Calculated properties

Compound & Symmetry & System & Functional & Remark & Nearest-neighbour Ni–N distance, charge state +2 [angstrom] & Ni off-site displacement, q = +2 [angstrom] \\
\hline
Al7 B1 N8 & Cm & Ni$_\text{Al}$ defect, atomically ordered alloy, substitution at the 4b Wyckoff site, 4 neighbouring N atoms, average site–N distance 1.90 Å & DFT-r2SCAN & this charge state isn't settled & 1.86 & 0.22 \\